Calculations on Cd₁₇Ge₂Te₁₇ (Pmm2) (gap: HSE06, wavelength: 589, thickness: 500) with r2SCAN with spin-orbit coupling, by independent particles and with the shift to HSE06's gap yield a spread of the onset of absorption between polarisations with spin-orbit coupling of 0.07 eV, a limiting solar efficiency of a film 500 nm thick with spin-orbit coupling of 23.8 % and an electronic permittivity by independent particles with spin-orbit coupling of 8.26.

With Boltzmann equation in r2SCAN, we obtain for CaHfO₃ (R3c) a share of the lattice thermal conductivity that is tunnelling between modes at 300 K by the Boltzmann equation in r2SCAN of 4.43 %, a ratio of the best direction's lattice thermal conductivity to the worst's at 300 K by the Boltzmann equation in r2SCAN of 1.02, a lattice thermal conductivity in its worst direction at 300 K by the Boltzmann equation in r2SCAN of 8.26 W/(m K), a mean width of the phonons, as a share of their frequency, at 300 K by the Boltzmann equation in r2SCAN of 1.97 % and a mean lattice thermal conductivity in r2SCAN at 300 K of 8.3 W/(m K).

With r2SCAN, we obtain for PdZn (511) (Cmmm) a surface energy of 1.35 J/m².

With r2SCAN+U, we obtain for SrFe2O4 (Pnma) a shear modulus of 89 GPa and a Young's modulus of 227 GPa.

With r2SCAN+rVV10, we obtain for RbCuTeS₃ (P2₁3) a density of 3.45 g/cm³ and a cohesive energy of 3.30 eV/atom.

Calculations on CoRh₅V₆O₂₄ (P1) with r2SCAN+U yield a magnetic moment of 0.06 μB per atom.

With Boltzmann equation in r2SCAN+U, we obtain for ilmenite CoMnO₃ (remark: without scattering by spins) a ratio of the best direction's lattice thermal conductivity to the worst's at 300 K by the Boltzmann equation in r2SCAN+U of 1.33, a lattice thermal conductivity in its worst direction at 300 K by the Boltzmann equation in r2SCAN+U of 15.11 W/(m K), a mean lattice thermal conductivity at 300 K by the Boltzmann equation in r2SCAN+U of 18.42 W/(m K) and a mean lattice thermal conductivity in r2SCAN+U at 300 K in grains of 20 nm of 5.6 W/(m K).

Calculations on SrOs₄B₄ (P4₂/n) with r2SCAN yield a formation energy of -0.28 eV per atom.

Calculations on ZrV3O8 (Pc) with r2SCAN+U yield a density of 5.06 g/cm³ and an energy above competing phases of 10 meV/atom.

With HSE06, we obtain for PbHfCl₆ (P4₂/m) a calculated least direct gap of 4.65 eV and a calculated band gap with spin-orbit coupling of 4.04 eV.

With r2SCAN, we obtain for β-Al₂TiO₅ (011) an ionization energy of 7.19 eV.

Calculations on ordered Ta₀.₇₅Nb₀.₂₅C (100) (Pm3̄m) with r2SCAN yield a surface energy of 1.61 J/m².